First-principles data

ClPTe (space group P3m1) | PBEsol+D3 (remark: without LO-TO splitting) | highest-frequency Γ mode without LO–TO splitting 363 1/cm
Ag4Ga4S6TeSe (space group P1) | PET-MAD-S 1.6 (machine-learned potential) (remark: without LO-TO splitting) | highest-frequency Γ mode without LO–TO splitting 343 1/cm
BiO<sub>6</sub>PSr (space group P312) | DFT-PBEsol (remark: without LO-TO splitting) | highest-frequency Γ mode without LO–TO splitting 698 1/cm
HfLaO<sub>6</sub>Sb (space group P312) | DFT-PBEsol (remark: without LO-TO splitting) | highest-frequency Γ mode without LO–TO splitting 650 1/cm
In2GaB2N5 (space group Cm) | PET-MAD-S 1.6 (machine-learned potential) (remark: without LO-TO splitting) | highest-frequency Γ mode without LO–TO splitting 1042 1/cm
InPbTe2 (space group P4/mmm) | SevenNet-0 (machine-learned potential) (remark: without LO-TO splitting) | highest-frequency Γ mode without LO–TO splitting 75 1/cm
CaFS (space group C2/m) | DFT-PBEsol (remark: without LO-TO splitting) | highest-frequency Γ mode without LO–TO splitting 534 1/cm
Cl<sub>4</sub>H<sub>2</sub>Si<sub>2</sub> (space group P2<sub>1</sub>/c), at a pressure of 1 GPa | rVV10 (remark: without LO-TO splitting) | highest-frequency Γ mode without LO–TO splitting 2234 1/cm
GaInNi<sub>4</sub>Ti<sub>2</sub> (space group P4/mmm) | hybrid DFT (HSE06) (remark: doubtful: it relaxed to a cell whose proportions differ from the given one's by over 8%; without LO-TO splitting) | highest-frequency Γ mode without LO–TO splitting 272 1/cm
Nb<sub>2</sub>SSi (space group P6<sub>3</sub>/mmc) | DFT-PBEsol (remark: without LO-TO splitting) | highest-frequency Γ mode without LO–TO splitting 400 1/cm
S<sub>4</sub>SeSr<sub>3</sub>TeZn<sub>3</sub> (space group C2) | PET-MAD-S 1.6 (machine-learned potential) (remark: without LO-TO splitting) | highest-frequency Γ mode without LO–TO splitting 309 1/cm
LaSc2O4 (space group Cmcm) | SevenNet-0 (machine-learned potential) (remark: without LO-TO splitting) | highest-frequency Γ mode without LO–TO splitting 461 1/cm
Ru4NiGe5 (space group C2/m) | SevenNet-l3i5 (machine-learned potential) (remark: without LO-TO splitting) | highest-frequency Γ mode without LO–TO splitting 217 1/cm
CaZnPH (space group P63mc) | SevenNet-l3i5 (machine-learned potential) (remark: without LO-TO splitting) | highest-frequency Γ mode without LO–TO splitting 1352 1/cm
Al<sub>2</sub>BiO<sub>5</sub> (space group C2/c) | MACE-MPA-0 (machine-learned potential) (remark: without LO-TO splitting) | highest-frequency Γ mode without LO–TO splitting 671 1/cm
Cu<sub>3</sub>Mg<sub>4</sub>Pt (space group P4/mmm) | DFT-PBEsol (remark: without LO-TO splitting) | highest-frequency Γ mode without LO–TO splitting 308 1/cm
Si<sub>3</sub>U (space group Pm-3m), ε<sub>biax</sub> = +1% in the (001) plane | DFT-PBEsol (remark: without LO-TO splitting) | highest-frequency Γ mode without LO–TO splitting 323 1/cm
Hf5Ga2Si3 (space group R-3m) | MACE-MPA-0 (machine-learned potential) (remark: without LO-TO splitting) | highest-frequency Γ mode without LO–TO splitting 344 1/cm
BeMg<sub>2</sub>SeTe<sub>2</sub> (space group Cm) | PET-MAD-S 1.6 (machine-learned potential) (remark: without LO-TO splitting) | highest-frequency Γ mode without LO–TO splitting 475 1/cm
BiScCl6 (space group R-3) | PET-OMat-S+D3(BJ) (machine-learned potential) (remark: without LO-TO splitting) | highest-frequency Γ mode without LO–TO splitting 302 1/cm
MoW6 (space group C2/m) | GFN1-xTB (tight binding) (remark: without LO-TO splitting) | highest-frequency Γ mode without LO–TO splitting 215 1/cm
FeCo6Ni2 (space group Immm) | MACE-MPA-0 (machine-learned potential) (remark: without LO-TO splitting) | highest-frequency Γ mode without LO–TO splitting 241 1/cm
Ge2SSe3 (space group Cm) | rVV10 (remark: without LO-TO splitting) | highest-frequency Γ mode without LO–TO splitting 374 1/cm
Sc5C (space group R-3m) | MACE-MPA-0 (machine-learned potential) (remark: without LO-TO splitting) | highest-frequency Γ mode without LO–TO splitting 425 1/cm